r2SCAN run on calcium nitride fluoride [Fd-3m, #227] finished: Frohlich binding (hole) = 447 meV, Frohlich binding (electron) = 120 meV
r2SCAN run on monocalcium aluminate [P21/m, #11] finished: Frohlich binding (hole) = 323 meV, Frohlich binding (electron) = 310 meV
r2SCAN run on wurtzite-kesterite ZnAg2SiS4 finished: Frohlich binding (hole) = 39 meV, Frohlich binding (electron) = 19 meV
r2SCAN run on strontium orthogermanate [P21/c, #14] finished: Frohlich binding (electron) = 125 meV
r2SCAN run on ordered Cd0.25Zn0.75Te [P-43m, #215] finished: Frohlich binding (hole) = 14 meV, Frohlich binding (electron) = 6 meV
r2SCAN run on Mg3Nb2O8 [C2/m] finished: Frohlich binding (hole) = 361 meV, Frohlich binding (electron) = 337 meV
r2SCAN run on beryllium diphosphide [C2/c, #15] finished: Frohlich binding (hole) = 2 meV, Frohlich binding (electron) = 2 meV
r2SCAN run on Ho(OH)2Cl [P21/m] finished: Frohlich binding (hole) = 214 meV, Frohlich binding (electron) = 163 meV
r2SCAN run on PtS [P42/mmc] finished: Frohlich binding (hole) = 3 meV, Frohlich binding (electron) = 3 meV
r2SCAN run on BeCu2SiS4 [I-42m, #121] finished: Frohlich binding (hole) = 31 meV, Frohlich binding (electron) = 25 meV
r2SCAN run on AlRb6Sb3 [P21/m, #11] (remark: The slope is steeper than 3 meV/K, far beyond any that we have tested, so it's doubtful; By 300 K the gap moves by over half of itself, which is too much for a theory of second order) finished: Frohlich binding (hole) = 38 meV, Frohlich binding (electron) = 15 meV
r2SCAN run on beta-Ga2O3 [C2/m] finished: Frohlich binding (hole) = 340 meV, Frohlich binding (electron) = 88 meV
r2SCAN run on double perovskite YBa2SbO6 [Fm-3m, #225] finished: Frohlich binding (hole) = 256 meV, Frohlich binding (electron) = 123 meV
r2SCAN run on Mg(HSeO3)2 [P21/c] finished: Frohlich binding (hole) = 501 meV, Frohlich binding (electron) = 243 meV
r2SCAN run on orthorhombic zinc germanium nitride [Pna21, #33] finished: Frohlich binding (hole) = 110 meV, Frohlich binding (electron) = 39 meV
r2SCAN run on 2H-tungsten diselenide finished: Frohlich binding (hole) = 1 meV, Frohlich binding (electron) = 0.4 meV
r2SCAN run on corundum-type Ta2Mg4O9 finished: Frohlich binding (hole) = 406 meV, Frohlich binding (electron) = 247 meV
r2SCAN run on AlZn2AgTe4 [I-42m, #121] finished: Frohlich binding (hole) = 12 meV, Frohlich binding (electron) = 6 meV
r2SCAN run on ordered ZnSe0.5S0.5 [P3m1, #156] finished: Frohlich binding (hole) = 35 meV, Frohlich binding (electron) = 17 meV
r2SCAN run on HfO2 [Pca21] finished: Frohlich binding (hole) = 257 meV, Frohlich binding (electron) = 255 meV
r2SCAN run on ordered Cd0.2Zn0.8Se0.8S0.2 [Imm2, #44] finished: Frohlich binding (hole) = 29 meV, Frohlich binding (electron) = 13 meV
r2SCAN run on ordered In0.75Ga0.25N [Cm, #8] finished: Frohlich binding (hole) = 52 meV, Frohlich binding (electron) = 11 meV
r2SCAN run on copper zinc silicon sulfide [Pmn21, #31] finished: Frohlich binding (hole) = 28 meV, Frohlich binding (electron) = 14 meV
r2SCAN run on zinc blende ZnS finished: Frohlich binding (hole) = 45 meV, Frohlich binding (electron) = 23 meV
r2SCAN run on LiAlP2S6 [C2/c] finished: Frohlich binding (hole) = 84 meV, Frohlich binding (electron) = 65 meV
r2SCAN run on half-Heusler BiNiY finished: Frohlich binding (hole) = 2 meV, Frohlich binding (electron) = 4 meV
r2SCAN run on double perovskite ScNaCs2F6 (remark: The zero-point shift is larger than 1.5 eV, far beyond any that we have tested, so it's doubtful) finished: Frohlich binding (hole) = 914 meV, Frohlich binding (electron) = 704 meV